Simulation summary

Calculations on the reaction Zn-O-H* + InMe3 → Zn-O-InMe2* + CH4 (next cycle's ligand exchange; following O-H* + ZnMe2 → O-ZnMe* + CH4 and then O-ZnMe* + H2O → O-Zn(OH)* + CH4; the grafted Zn is bonded to one O and one OH of the surface) on low-cristobalite SiO2(101) carrying 4.9 single (Q³) SiOH groups per 100 Å² (periodic cell with a 1.63 nm² cross section) with transition-state theory on r²SCAN+rVV10 (remark: this method missed its lab check on barriers; a lower path may exist) yield a log10 of the reaction rate per free site (s⁻¹) from the gas phase at 1 Torr and 200 °C of 3.4, a log10 of the reaction rate per free site (s⁻¹) from the gas phase at 1 Torr and 300 °C of 3.0, a log10 of the reaction rate per free site (s⁻¹) from the gas phase at 1 Torr and 400 °C of 2.7, a log10(k/s⁻¹) from the adsorbed state at 100 °C of 2.0, a log10(k/s⁻¹) from the adsorbed state at 200 °C of 4.3 and a log10(k/s⁻¹) from the adsorbed state at 300 °C of 5.8.
With transition-state theory on RPBE//r²SCAN+rVV10, we obtain for the etch step (*Si)(*SiH)SiBr2 + HBr(g) → (*SiH)SiBr3 + *SiH (HBr breaking the Si-Si back bond; once the site has reacted with 1 HBr) on (110) surface of silicon with every outermost atom terminated by a single hydrogen atom (periodic slab with a lateral area of 1.25 nm²) (remark: r2SCAN+rVV10 missed its lab check on barriers; a lower path may exist) a log10 of the reaction rate per free site in s⁻¹ from the gas phase at 1 Torr and 25 °C of -27.7, a log10 of the reaction rate per free site in s⁻¹ from the gas phase at 1 Torr and 250 °C of -14.8 and a log10 of the reaction rate per free site in s⁻¹ from the gas phase at 1 Torr and 600 °C of -7.8.
With transition-state theory on RPBE//r²SCAN+rVV10, we obtain for the etch step CF4(g) → CF (on 3 Nb) + 3 F (each on 3 Nb) (CF4 breaking its C-F bond) on bare Nb(110) (1.23 nm² cell) (remark: not checked against measurements) a log10 of the reaction rate per free site (s⁻¹) from the gas at 1 Torr and 25 °C of -18.0, a log10 of the reaction rate per free site (s⁻¹) from the gas at 1 Torr and 250 °C of -8.7 and a log10 of the reaction rate per free site (s⁻¹) from the gas at 1 Torr and 600 °C of -3.6.
With transition-state theory on r²SCAN+rVV10, we obtain for the etch step H(g) → H (on the site's neighbour N), with the surface's Si-N parted (the first reaction of H• near the Si-N back bond of (*N)2SiF2; once the site has reacted with 1 HF) on amorphous Si3N4 with surface concentrations [F] = 4.3 nm⁻² and [NH] = 4.3 nm⁻² (near the site: one N that starts bonded to Si at 1.72, Si at 1.74 and Si at 1.77 Å, 1.16 nm² cell) (remark: this method missed its lab check on barriers; another bond may react more easily; its edge-sharing tetrahedra may be unusually reactive; one patch of a glass that a learned potential made; one site of one small amorphous model; semilocal DFT tends to lower or remove radicals' barriers; the surface is metastable, as it has a lower form) a log10 of the reaction rate per free site in s⁻¹ from the gas phase at 1 Torr and 25 °C of -3.7, a log10 of the reaction rate per free site in s⁻¹ from the gas phase at 1 Torr and 250 °C of 0.0 and a log10 of the reaction rate per free site in s⁻¹ from the gas phase at 1 Torr and 600 °C of 1.9.